Calculated properties

* Al2CaTe4 (I422, no. 97): HSE06 calculated energy gap 2.09 eV
* Ti7C6N (Immm, no. 71): r²SCAN formation enthalpy -1.14 eV per atom
* AlGaHf2 (Amm2, no. 38), (100) surface plane: r²SCAN surface energy σ 1.90 J m⁻²
* Nb2BC (Cmcm), (010) surface: r²SCAN (remark: on the Nb side of (010), O nearest to Nb, H to B) dissociation barrier of adsorbed H2O (r2SCAN) 0.16 eV, r2SCAN transition-state energy for H2O dissociation -0.84 eV
* Sr2Mg3Se5 (P2/m): DD-RSH-CAM with spin-orbit coupling calculated DD-RSH-CAM minimum direct gap minus fundamental gap 0.00 eV
* Zr5Ge3 (I4/mcm, no. 140): r²SCAN shear modulus 58 GPa, elastic modulus (E) 151 GPa
* Sc2DyK3O6 (C2/m, no. 12): HSE06 mass per unit volume 4.46 g/cc, ΔE vs. competing phases 14 meV per atom
* CoGe (P-62m, no. 189): r²SCAN bulk modulus B0 176 GPa
* Ni4Ge3Si (P21/m, no. 11): r2SCAN+rVV10 mass per unit volume 7.78 g/cc, ΔE vs. competing phases 17 meV per atom, atomization energy per atom 4.91 eV per atom, density of states at the Fermi level 0.27 per eV per atom
* Co2GeAs5 (C2/m, no. 12): r²SCAN net spin moment 0.00 μ_B/atom
* Ca7H12Cl2 (P-6, no. 174): r²SCAN shear modulus 37 GPa, elastic modulus (E) 89 GPa
* Lu2ZnSe4 (P63mc), neutral Se vacancy, Se-rich: r²SCAN E_form 3.84 eV